Relaxed structures from a DFT study of randomly placed Rh atoms on Ni sites in NiSi (Pnma); 12.0 per 100 lattice sites, or 24% of the Ni sites

They can include metastable forms, forms that only their symmetry keeps from distorting, and reference structures, such as a clean host or a free molecule. Many lattices were held, and may come from another functional. Learned potentials proposed many of the starting structures, and made any amorphous part.

A periodic cell (73 Ni, 23 Rh and 96 Si atoms), relaxed in PBEsol with the lattice free:
192
Lattice="-0.002 6.4686 -11.5525 -10.5475 -6.4718 -5.7801 -10.547 6.4736 5.7773" pbc="T T T"
Ni -10.568 -0.795 -15.523
Si -12.212 0.782 -14.804
Si -14.146 2.404 -13.965
Si -8.821 2.434 -13.963
Ni -15.795 4.004 -13.395
Ni -5.262 4.046 -13.367
Ni -10.471 0.767 -13.327
Ni -10.492 4.09 -13.33
Ni -13.146 0.76 -12.655
Ni -13.123 4.095 -12.708
Ni -7.863 4.068 -12.654
Ni -7.879 0.802 -12.648
Si -11.453 2.427 -12.066
Si -16.801 5.635 -12.062
Si -11.503 -0.822 -12.034
Si -6.269 2.48 -11.979
Si -11.471 5.639 -11.961
Si -6.253 5.651 -12.017
Si -14.849 4.031 -11.266
Si -9.537 -2.438 -11.23
Si -14.873 0.768 -11.129
Si -9.573 0.829 -11.135
Si -9.563 4.056 -11.133
Si -4.307 4.055 -11.133
Ni -13.252 -0.838 -10.488
Ni -7.919 -0.809 -10.487
Ni -7.977 2.438 -10.461
Rh -13.16 2.451 -10.49
Ni -18.518 5.645 -10.479
Ni -13.187 5.591 -10.451
Ni -7.977 5.674 -10.47
Ni -2.648 5.737 -10.428
Rh -10.532 -3.987 -9.783
Rh -10.575 -0.888 -9.801
Rh -15.849 2.48 -9.758
Ni -10.536 2.471 -9.795
Rh -15.859 5.561 -9.805
Ni -10.572 5.642 -9.756
Rh -5.304 2.465 -9.725
Rh -5.321 5.66 -9.747
Si -12.252 0.77 -9.122
Si -6.968 0.805 -9.107
Si -12.182 4.057 -9.076
Si -7.023 4.066 -9.06
Si -1.675 4.061 -9.142
Si -12.211 7.23 -9.098
Si -17.518 7.27 -9.142
Si -12.274 -2.398 -9.022
Si -17.557 4.053 -9.031
Si -6.982 7.257 -9.039
Si -8.836 -0.785 -8.267
Si -14.112 5.685 -8.253
Si -14.156 -0.808 -8.233
Si -14.126 2.398 -8.189
Si -8.853 2.445 -8.222
Si -3.556 2.434 -8.165
Si -19.405 5.662 -8.223
Si -8.915 5.667 -8.228
Si -3.568 5.672 -8.216
Si -14.12 8.895 -8.224
Si -8.902 8.885 -8.168
Ni -5.249 0.789 -7.568
Rh -15.798 7.323 -7.554
Ni -10.535 7.278 -7.559
Ni -10.493 10.525 -7.552
Ni -10.523 -2.423 -7.512
Ni -15.759 0.777 -7.531
Rh -10.54 0.852 -7.533
Ni -15.814 4.034 -7.482
Ni -10.497 4.026 -7.545
Ni -5.245 4.073 -7.533
Ni -5.248 7.288 -7.539
Ni -13.154 -2.384 -6.87
Rh -7.858 -2.403 -6.873
Ni -13.178 0.774 -6.853
Ni -7.859 0.774 -6.899
Ni -18.392 4.025 -6.877
Ni -7.913 4.105 -6.885
Ni -2.58 4.096 -6.916
Ni -7.901 7.218 -6.884
Ni -13.124 7.254 -6.851
Ni -7.905 10.536 -6.882
Rh -13.141 10.575 -6.867
Rh -13.159 4.068 -6.826
Si -11.492 -4.069 -6.273
Si -6.239 2.437 -6.284
Si -6.253 8.886 -6.272
Si -11.516 -0.841 -6.173
Si -6.2 -0.785 -6.197
Si -16.765 2.395 -6.206
Si -16.781 5.648 -6.188
Si -11.484 5.677 -6.178
Si -6.236 5.668 -6.203
Si -11.513 8.889 -6.212
Si -11.46 12.163 -6.166
Si -11.518 2.453 -6.133
Si -9.547 -5.687 -5.364
Si -14.896 -2.437 -5.358
Si -4.317 0.784 -5.378
Si -4.323 4.077 -5.403
Si -9.627 7.269 -5.359
Si -9.594 -2.385 -5.329
Si -14.865 0.804 -5.313
Si -9.614 0.782 -5.302
Si -14.905 4.054 -5.277
Si -9.605 4.066 -5.315
Si -14.855 7.271 -5.312
Si -9.618 10.526 -5.333
Rh -13.24 -4.08 -4.699
Ni -7.913 -4.063 -4.665
Ni -13.254 -0.83 -4.712
Ni -7.941 -0.762 -4.661
Ni -18.464 2.409 -4.704
Ni -13.239 2.394 -4.652
Rh -7.976 2.41 -4.693
Rh -2.651 2.44 -4.7
Ni -13.234 5.717 -4.658
Ni -7.947 5.701 -4.685
Rh -7.988 8.871 -4.686
Ni -13.183 8.861 -4.647
Rh -10.536 -4.052 -3.966
Ni -15.864 -0.827 -3.994
Ni -10.595 -0.827 -3.958
Ni -5.316 -0.814 -3.994
Ni -15.863 2.42 -3.972
Ni -10.612 2.412 -3.971
Rh -5.303 2.447 -3.966
Ni -5.311 5.623 -3.971
Ni -15.884 5.672 -3.961
Ni -10.579 5.696 -3.991
Ni -10.618 8.892 -3.977
Si -6.954 -2.409 -3.351
Si -12.219 0.781 -3.381
Si -17.474 4.033 -3.375
Si -12.274 4.059 -3.374
Si -12.235 -2.398 -3.307
Si -17.479 0.846 -3.299
Si -6.951 0.777 -3.278
Si -1.665 0.783 -3.29
Si -6.976 4.087 -3.295
Si -6.919 7.248 -3.279
Si -12.225 7.268 -3.31
Si -14.189 -0.868 -2.528
Si -8.865 -0.822 -2.472
Si -3.619 -0.772 -2.51
Si -14.147 2.452 -2.456
Si -14.163 5.68 -2.482
Si -8.838 5.693 -2.471
Si -19.379 2.388 -2.439
Si -8.876 2.4 -2.416
Si -3.579 2.413 -2.371
Si -8.913 8.884 -2.418
Ni -15.803 0.822 -1.802
Ni -10.503 0.762 -1.814
Ni -5.243 0.769 -1.783
Ni -15.762 4.048 -1.809
Rh -10.54 4.077 -1.793
Ni -5.248 4.079 -1.766
Ni -10.515 7.248 -1.813
Ni -10.509 10.535 -1.847
Rh -13.175 0.717 -1.142
Ni -2.596 0.734 -1.114
Ni -18.383 0.805 -1.086
Ni -7.9 0.754 -1.118
Ni -13.184 4.121 -1.131
Ni -7.878 4.057 -1.132
Ni -13.151 7.231 -1.128
Ni -7.877 7.312 -1.112
Si -11.494 2.378 -0.474
Si -6.236 2.42 -0.505
Si -6.215 5.666 -0.457
Si -11.497 8.906 -0.535
Si -16.75 2.426 -0.416
Si -11.519 5.714 -0.398
Si -14.902 0.826 0.448
Si -9.613 0.783 0.422
Si -4.352 0.821 0.375
Si -14.868 4.082 0.408
Si -9.611 7.276 0.393
Si -9.63 4.048 0.46
Rh -7.95 2.405 1.093
Rh -13.194 2.466 1.106
Ni -13.22 5.682 1.085
Rh -7.944 5.678 1.099
Ni -10.579 2.404 1.811
Ni -5.318 2.41 1.805
Ni -15.873 2.504 1.778
Ni -10.591 5.681 1.823
Si -12.174 4.104 2.443
Si -6.955 4.032 2.496
Si -8.871 5.675 3.364
Ni -10.487 7.249 4.005

A periodic cell (73 Ni, 23 Rh and 96 Si atoms), relaxed in PBEsol with the lattice free:
192
Lattice="0.0035 -0.0019 -11.5425 -10.5426 -9.7313 0.0015 -10.5388 9.7278 0.0047" pbc="T T T"
Si -14.863 -5.677 -11.082
Si -9.584 -5.678 -11.09
Si -14.866 -2.405 -11.138
Si -9.546 -2.428 -11.122
Si -4.323 -2.392 -11.141
Si -4.351 0.725 -11.129
Si -20.089 0.804 -11.065
Si -9.566 0.8 -11.111
Si -14.807 4.025 -11.103
Si -9.544 3.993 -11.141
Si -9.595 7.338 -11.104
Si -14.863 0.815 -11.03
Ni -7.955 -4.051 -10.457
Rh -13.186 -4.033 -10.486
Ni -18.481 -0.835 -10.451
Ni -13.178 -0.843 -10.46
Ni -7.962 2.384 -10.479
Ni -13.214 5.689 -10.47
Ni -7.931 5.711 -10.46
Ni -7.964 -7.273 -10.426
Ni -7.939 -0.819 -10.441
Ni -2.699 -0.843 -10.422
Ni -13.192 2.44 -10.442
Ni -2.646 2.422 -10.439
Ni -10.568 -7.345 -9.76
Ni -15.864 -3.985 -9.777
Ni -10.527 -4.001 -9.799
Rh -5.295 -4.045 -9.753
Ni -15.874 -0.856 -9.786
Ni -10.532 -0.824 -9.765
Rh -5.318 2.343 -9.775
Ni -10.574 2.422 -9.779
Ni -15.847 2.483 -9.752
Rh -10.572 5.617 -9.798
Ni -10.572 8.968 -9.75
Ni -5.34 -0.817 -9.748
Si -17.509 0.812 -9.162
Si -6.97 4.064 -9.172
Si -12.205 -5.705 -9.134
Si -6.965 -5.681 -9.076
Si -17.493 -2.438 -9.084
Si -12.159 -2.398 -9.102
Si -6.968 -2.417 -9.073
Si -12.174 0.794 -9.146
Si -6.994 0.775 -9.062
Si -1.672 0.796 -9.108
Si -12.235 4.027 -9.109
Si -12.267 7.301 -9.116
Si -19.366 -0.798 -8.266
Si -14.152 -0.805 -8.348
Si -14.112 2.416 -8.266
Si -8.898 2.371 -8.278
Si -8.849 -7.332 -8.211
Si -14.109 -4.031 -8.219
Si -8.832 -4.021 -8.247
Si -8.865 -0.805 -8.203
Si -3.602 -0.798 -8.228
Si -3.581 2.351 -8.236
Si -14.139 5.727 -8.182
Si -8.848 5.699 -8.201
Ni -10.496 -8.984 -7.567
Rh -10.446 -5.665 -7.59
Ni -15.787 -2.42 -7.58
Ni -10.444 -2.416 -7.561
Rh -15.825 0.825 -7.57
Ni -10.477 0.799 -7.564
Rh -10.529 7.375 -7.565
Ni -5.249 -2.362 -7.535
Ni -5.257 0.725 -7.529
Ni -15.807 4.008 -7.53
Ni -10.524 3.986 -7.542
Rh -5.253 4.096 -7.542
Rh -13.129 -5.767 -6.868
Ni -7.83 -5.653 -6.861
Ni -18.384 -2.362 -6.878
Ni -7.872 -2.428 -6.857
Ni -2.634 -2.398 -6.856
Rh -13.115 -2.306 -6.878
Rh -13.105 0.734 -6.855
Ni -18.435 0.772 -6.866
Ni -7.882 0.82 -6.858
Ni -2.606 0.796 -6.863
Rh -7.928 3.973 -6.892
Rh -13.151 4.064 -6.846
Si -11.468 -7.365 -6.213
Si -16.757 -3.987 -6.193
Si -11.467 -4.015 -6.202
Si -6.226 -4.04 -6.228
Si -16.769 -0.838 -6.171
Si -6.261 -0.814 -6.184
Si -0.994 -0.758 -6.153
Si -11.471 2.397 -6.168
Si -6.206 2.377 -6.174
Si -16.802 2.45 -6.167
Si -11.502 5.681 -6.206
Si -11.4 -0.81 -6.138
Si -9.59 7.346 -5.36
Si -14.879 -5.688 -5.262
Si -9.532 -5.625 -5.34
Si -14.88 -2.4 -5.328
Si -9.551 -2.439 -5.306
Si -4.324 -2.433 -5.345
Si -20.101 0.75 -5.322
Si -14.857 0.794 -5.267
Si -9.557 0.807 -5.31
Si -4.318 0.79 -5.333
Si -9.614 4.008 -5.296
Si -14.895 4.062 -5.288
Ni -7.939 -7.302 -4.678
Ni -7.93 -4.031 -4.675
Ni -18.48 -0.854 -4.658
Ni -7.932 -0.817 -4.66
Ni -2.712 -0.822 -4.686
Ni -2.693 2.374 -4.662
Rh -13.183 -4.024 -4.595
Ni -13.18 -0.822 -4.61
Ni -13.197 2.426 -4.64
Ni -7.941 2.361 -4.647
Ni -13.242 5.706 -4.634
Rh -7.909 5.76 -4.617
Rh -10.549 -7.257 -3.993
Ni -10.534 -4.054 -3.964
Ni -15.833 -3.991 -3.964
Ni -5.309 -4.006 -4.001
Ni -15.852 -0.839 -3.974
Ni -10.526 -0.809 -3.961
Ni -5.326 -0.833 -3.994
Ni -15.861 2.43 -4.022
Ni -10.566 2.395 -3.96
Ni -5.311 2.377 -3.983
Ni -10.587 8.863 -3.984
Rh -10.607 5.714 -3.94
Si -6.978 -5.669 -3.369
Si -17.513 0.802 -3.375
Si -1.69 0.774 -3.366
Si -6.971 4.012 -3.364
Si -12.234 -5.715 -3.269
Si -12.171 -2.378 -3.263
Si -6.952 -2.434 -3.325
Si -12.187 0.796 -3.346
Si -6.948 0.783 -3.32
Si -12.224 4.036 -3.316
Si -12.264 7.331 -3.287
Si -17.465 -2.382 -3.228
Si -3.626 -0.854 -2.487
Si -19.369 -0.834 -2.464
Si -14.141 -0.838 -2.483
Si -14.079 2.446 -2.505
Si -8.855 2.417 -2.452
Si -3.603 2.433 -2.486
Si -8.827 -7.289 -2.406
Si -8.857 -4.059 -2.439
Si -14.093 -4.02 -2.371
Si -8.845 -0.811 -2.439
Si -14.147 5.691 -2.435
Si -8.872 5.697 -2.33
Rh -10.476 -8.997 -1.766
Ni -10.489 -5.648 -1.765
Ni -15.756 -2.445 -1.777
Ni -10.456 -2.422 -1.794
Ni -5.262 -2.403 -1.803
Ni -10.464 0.809 -1.802
Ni -5.269 0.753 -1.817
Rh -15.821 0.861 -1.783
Rh -15.784 4.009 -1.807
Ni -10.499 4.003 -1.785
Rh -5.259 4.081 -1.79
Ni -10.518 7.373 -1.756
Ni -13.129 -5.743 -1.094
Ni -7.887 -5.663 -1.081
Ni -7.863 -2.439 -1.107
Ni -13.117 -2.346 -1.095
Ni -18.404 0.799 -1.069
Rh -13.107 0.782 -1.079
Ni -7.873 0.796 -1.103
Rh -2.642 0.789 -1.104
Ni -7.884 4.024 -1.093
Ni -13.11 4.067 -1.094
Ni -13.161 7.3 -1.089
Ni -18.415 -2.393 -1.048
Si -11.468 -4.038 -0.502
Si -6.25 -4.032 -0.466
Si -6.256 2.378 -0.476
Si -11.511 5.682 -0.509
Si -11.47 -7.279 -0.409
Si -16.768 -0.832 -0.424
Si -11.428 -0.819 -0.426
Si -6.264 -0.823 -0.44
Si -11.477 2.435 -0.434
Si -6.263 5.723 -0.418
Si -0.971 -0.852 -0.35
Si -16.814 2.447 -0.346

A periodic cell (73 Ni, 23 Rh and 96 Si atoms), relaxed in PBEsol with the lattice free:
192
Lattice="5.2637 -0.0048 -11.5191 10.529 6.5076 5.7629 5.2634 -13.0088 -0.0056" pbc="T T T"
Si 6.215 -2.513 -11.091
Ni 7.812 -7.236 -10.423
Ni 7.865 -4.131 -10.388
Rh 7.912 -0.754 -10.393
Rh 10.482 -7.384 -9.752
Rh 10.452 -10.462 -9.749
Ni 10.498 -4.029 -9.693
Rh 5.195 -0.921 -9.717
Si 8.754 -8.928 -9.093
Si 14.127 -8.911 -9.131
Si 8.859 -5.697 -9.061
Si 8.867 -2.467 -9.077
Si 8.913 0.824 -9.003
Si 12.231 -10.575 -8.183
Si 6.895 -7.252 -8.201
Si 12.207 -7.297 -8.205
Si 6.963 -4.057 -8.218
Si 12.193 -4.075 -8.165
Si 12.203 -0.812 -8.186
Si 6.978 -0.839 -8.128
Rh 15.859 -8.896 -7.565
Ni 10.573 -2.431 -7.56
Ni 10.601 0.812 -7.567
Ni 10.542 -8.939 -7.468
Ni 15.842 -5.787 -7.514
Ni 10.561 -5.686 -7.549
Ni 5.32 -2.526 -7.511
Rh 5.296 0.817 -7.471
Rh 7.894 -8.958 -6.858
Ni 7.947 -5.667 -6.862
Ni 13.163 -2.442 -6.85
Ni 13.219 0.843 -6.885
Ni 13.223 4.052 -6.856
Rh 13.165 -8.919 -6.815
Ni 13.209 -5.712 -6.845
Ni 7.96 -2.47 -6.845
Ni 7.968 0.817 -6.797
Si 9.582 -4.066 -6.25
Si 9.576 -7.297 -6.192
Si 14.836 -4.122 -6.214
Si 4.342 -0.897 -6.222
Si 9.553 -0.815 -6.244
Si 14.804 -0.744 -6.161
Si 9.57 2.416 -6.2
Si 14.825 2.448 -6.207
Si 14.792 5.641 -6.19
Si 9.586 -10.549 -6.119
Si 14.853 -7.29 -6.106
Si 11.509 -5.758 -5.377
Si 6.256 -5.646 -5.365
Si 11.539 0.844 -5.42
Si 6.196 -8.986 -5.3
Si 16.757 -5.719 -5.319
Si 6.245 -2.457 -5.323
Si 11.506 -2.421 -5.33
Si 16.723 0.852 -5.319
Si 11.514 4.079 -5.287
Si 11.444 -8.927 -5.245
Si 16.729 -2.422 -5.22
Si 6.236 0.817 -5.238
Ni 7.883 -7.297 -4.665
Ni 7.857 -4.06 -4.704
Ni 13.158 -4.095 -4.693
Ni 18.327 -4.111 -4.661
Rh 2.615 -0.825 -4.69
Ni 7.826 -0.816 -4.675
Ni 13.151 -0.775 -4.671
Ni 13.145 2.444 -4.671
Ni 7.865 -10.6 -4.647
Ni 13.132 -7.3 -4.614
Ni 18.352 -7.335 -4.643
Ni 7.83 2.429 -4.608
Rh 5.261 -7.283 -3.994
Ni 10.485 -7.281 -3.961
Ni 5.239 -4.077 -3.985
Rh 10.515 -4.14 -4.019
Ni 15.737 -4.113 -3.978
Ni 5.255 -0.856 -3.958
Ni 15.738 -0.753 -3.956
Rh 10.502 -0.702 -4.014
Rh 10.487 2.383 -3.954
Ni 15.74 2.462 -3.96
Ni 10.506 -10.562 -3.921
Ni 15.777 -7.311 -3.929
Si 8.877 -8.936 -3.353
Si 3.625 -2.509 -3.352
Si 8.819 -2.43 -3.358
Si 14.156 -2.447 -3.396
Si 14.111 -8.936 -3.317
Si 8.828 -5.701 -3.338
Si 14.13 -5.702 -3.316
Si 19.341 -5.689 -3.322
Si 3.626 0.825 -3.311
Si 8.761 0.799 -3.261
Si 14.126 0.849 -3.312
Si 14.072 4.029 -3.26
Si 6.959 -10.565 -2.476
Si 12.236 -4.124 -2.452
Si 17.418 -4.119 -2.468
Si 6.935 -4.036 -2.49
Si 1.698 -0.825 -2.451
Si 6.954 -7.352 -2.433
Si 12.21 -7.314 -2.445
Si 17.46 -7.336 -2.382
Si 6.913 -0.838 -2.415
Si 12.249 -0.744 -2.438
Si 12.201 2.434 -2.403
Si 6.927 2.455 -2.397
Ni 5.313 -8.976 -1.829
Ni 10.581 -8.915 -1.8
Ni 10.591 -5.75 -1.795
Ni 15.821 -5.72 -1.79
Ni 5.286 -5.624 -1.761
Ni 5.328 -2.48 -1.788
Ni 15.832 -2.451 -1.823
Ni 5.315 0.804 -1.797
Ni 15.846 0.888 -1.807
Ni 10.533 4.079 -1.767
Rh 10.521 -2.403 -1.741
Ni 10.523 0.809 -1.732
Ni 7.97 -8.944 -1.153
Ni 2.703 0.823 -1.154
Ni 13.182 -8.931 -1.095
Rh 7.921 -5.679 -1.09
Ni 13.221 -5.715 -1.101
Ni 18.432 -5.658 -1.111
Rh 2.667 -2.527 -1.118
Ni 7.899 -2.458 -1.093
Rh 13.239 -2.464 -1.131
Ni 7.9 0.81 -1.079
Ni 13.205 0.882 -1.115
Ni 13.185 4.006 -1.096
Si 9.63 -10.571 -0.509
Si 4.293 -7.282 -0.501
Si 14.834 -7.333 -0.455
Si 4.355 -0.814 -0.479
Si 14.871 -0.757 -0.515
Si 9.532 2.446 -0.466
Si 9.589 -7.336 -0.437
Si 4.35 -4.066 -0.368
Si 9.581 -4.091 -0.435
Si 14.862 -4.099 -0.438
Si 9.52 -0.774 -0.399
Si 14.842 2.433 -0.414
Si 6.265 -8.933 0.317
Si 6.173 -12.199 0.421
Si 11.487 -8.923 0.44
Si 11.522 -5.743 0.374
Si 16.728 -5.682 0.427
Si 6.234 0.803 0.443
Si 11.427 0.849 0.393
Si 11.463 4.03 0.416
Si 6.186 -5.65 0.479
Si 6.25 -2.443 0.458
Si 11.466 -2.417 0.496
Rh 7.919 -10.608 1.067
Ni 7.876 -7.311 1.089
Ni 13.145 -7.345 1.058
Ni 7.835 -4.066 1.133
Ni 13.143 -4.115 1.091
Ni 7.845 -0.799 1.102
Rh 13.094 -0.716 1.098
Ni 13.102 2.402 1.067
Ni 7.851 2.46 1.075
Ni 15.749 -7.365 1.738
Ni 10.496 -7.264 1.742
Ni 5.281 2.418 1.748
Rh 10.499 -4.161 1.791
Ni 15.741 -4.066 1.757
Ni 5.272 -0.818 1.788
Ni 10.44 -0.73 1.793
Ni 10.461 2.44 1.76
Si 14.098 -5.723 2.372
Si 14.099 -2.459 2.405
Si 8.818 -2.429 2.412
Si 8.833 0.84 2.43
Si 8.865 4.062 2.416
Si 8.82 -5.724 2.479
Si 14.119 0.894 2.502
Si 12.248 -7.308 3.266
Si 12.226 -4.123 3.338
Si 12.195 -0.728 3.335
Si 12.15 2.398 3.259
Si 6.957 2.452 3.29
Rh 15.816 -5.722 3.936
Ni 10.535 4.062 3.948
Rh 10.508 -2.372 4.023
Ni 10.536 0.829 3.975
Ni 13.185 -5.726 4.666
Rh 13.199 -2.429 4.68
Ni 13.188 0.898 4.69
Si 14.821 -4.059 5.313
